IrRu3 (Imm2)
functional: r2SCAN+SOC
remark: doubtful: it includes the strain energy of another functional's geometry
alloy formation energy referenced to the P63/mmc phases of ruthenium and iridium: -71.18 meV/atom